First-principles data

## ordered Mg0.5Zn0.5Pd (space group P4/mmm)
r2SCAN results
V/N: 14.8 Å3/atom

## TcSrO4 (space group I4_1/a)
PBE results
formation energy from the elements: -2.08 eV atom⁻¹

## Pb6Fe2O9 (space group I4/mmm)
r2SCAN+U results
total magnetic moment per atom: 0.00 μB/atom

## LiSbO3 (space group R3c)
r2SCAN results
crystallographic density D_x: 5.74 g/cm³
cohesive energy per atom: 4.36 eV atom⁻¹

## Ni2Co2MgLa (space group Imm2)
r2SCAN results
crystallographic density D_x: 7.27 g/cm³
decomposition energy (negative if stable): 91 meV/atom
cohesive energy per atom: 4.14 eV atom⁻¹
density of states at the Fermi level: 0.32 per eV per atom

## VFeMnO5 (space group C2/c)
r2SCAN+U results
maximum local magnetic moment: 4.15 μB
μ_0M_s: 0.00 T
energy by which FM order is favored over the best competing order: -103 meV per magnetic atom

## MnNaK2F6 (space group P4/mnc)
r2SCAN+U results
formation energy from the elements: -3.02 eV atom⁻¹

## Gd3PbN (space group Pm-3m)
r2SCAN results
crystallographic density D_x: 9.94 g/cm³
decomposition energy (negative if stable): 22 meV/atom
cohesive energy per atom: 5.00 eV atom⁻¹
density of states at the Fermi level: 0.47 per eV per atom

## Cs2BaO4 (space group Ibam)
r2SCAN results
total magnetic moment per atom: 0.00 μB/atom

## Pd2BaP2 (space group I4/mmm)
r2SCAN results
crystallographic density D_x: 7.21 g/cm³
decomposition energy (negative if stable): 81 meV/atom
cohesive energy per atom: 4.22 eV atom⁻¹
density of states at the Fermi level: 0.38 per eV per atom

## C2NS2Cl3 (space group P2_1)
r2SCAN+D4 results
formation energy from the elements: 0.01 eV atom⁻¹

## cubic SrF2 (space group Fm-3m)
r2SCAN+rVV10 results
formation energy from the elements: -4.28 eV atom⁻¹
experiment: formation enthalpy -1216 kJ/mol (298 K)

## Rb2Ta2O3F6 (space group P-3m1)
HSE06 results
V/N: 17.4 Å3/atom

## Nb3SnS6 (space group P-3m1)
r2SCAN results
formation energy from the elements: -1.11 eV atom⁻¹

## Ac2MgO4 (space group I4/mmm)
r2SCAN results
formation energy from the elements: -3.41 eV atom⁻¹

## Pb2Mg5Se7 (space group R-3m)
r2SCAN+rVV10 results
crystallographic density D_x: 5.69 g/cm³
decomposition energy (negative if stable): 36 meV/atom
cohesive energy per atom: 3.65 eV atom⁻¹

## AgMoO2F4 (space group P-1)
r2SCAN results
crystallographic density D_x: 4.43 g/cm³
decomposition energy (negative if stable): 10 meV/atom
cohesive energy per atom: 4.24 eV atom⁻¹

## PtThSi (space group I4_1md)
r2SCAN results
B_0: 148 GPa

## rhombohedral AlLiK2F6 (space group R-3m)
r2SCAN results
crystallographic density D_x: 3.04 g/cm³
decomposition energy (negative if stable): -29 meV/atom
cohesive energy per atom: 4.70 eV atom⁻¹
experiment: AlLiK2F6 (high-temperature form, P3m1): density 2.996 g/cm³ (single crystal, directly measured density)

## MnLiF3 (space group P1)
r2SCAN results
calculated bandgap energy: 3.33 eV

## AlCuLa2O6 (space group R-3)
r2SCAN results
maximum local magnetic moment: 1.03 μB
μ_0M_s: 0.00 T
energy by which FM order is favored over the best competing order: -18.2 meV per magnetic atom

## Cu2SrO2 (space group I4_1/amd)
r2SCAN results
crystallographic density D_x: 5.61 g/cm³
cohesive energy per atom: 4.58 eV atom⁻¹
experiment: density 5.51 g/cm³ (single crystal, direct density measurement)

## Rh2NbSc (space group Fm-3m)
PBE results
V/N: 16.5 Å3/atom

## AlCsAs2S5 (space group C222_1)
r2SCAN+rVV10 results
formation energy from the elements: -0.76 eV atom⁻¹

## PdCu2Sr2O4Cl2 (space group I4/mmm)
HSE06 results
calculated E_g (direct): 2.86 eV

## YPtGa (space group Pnma)
r2SCAN results
total magnetic moment per atom: 0.00 μB/atom

## Ni6Co2MgCa3 (space group Pm)
r2SCAN results
decomposition energy (negative if stable): 42 meV/atom
density of states at the Fermi level: 0.57 per eV per atom

## dicalcium ferrite (space group Pmmm)
r2SCAN+U results
formation energy from the elements: -2.36 eV atom⁻¹
experiment: Ca2Fe2O5 (Pnma): formation enthalpy -511.3 kcal/mol (298 K)

## LiBC3 (space group Cm)
r2SCAN results
total magnetic moment per atom: 0.00 μB/atom

## TiZn2Ba2N4 (space group P4_2/mcm)
r2SCAN+rVV10 results
crystallographic density D_x: 5.97 g/cm³
cohesive energy per atom: 4.38 eV atom⁻¹

## caesium nickel fluoride (space group Pm-3m)
r2SCAN+U results
E_AFM − E_FM at the same geometry: -49.9 meV per magnetic atom
Δ(E_AFM − E_FM) per +1% volumetric strain: 1.62 meV per magnetic atom
(V_↑↑ − V_↑↓)/V_↑↓: 0.43 %
FM/AFM ratio of local magnetic moment magnitudes: 1.02
proportion of the energy gain from antiparallel spin ordering removed by expanding the cell volume by 1%: 3.3 %
E_↑↑ − E_↑↓ with the same cell and atomic positions for both spin configurations: 50 meV per magnetic atom

## Ir2Ca2Ge (space group C2/c), no spin
r2SCAN results
formation energy from the elements: -0.71 eV atom⁻¹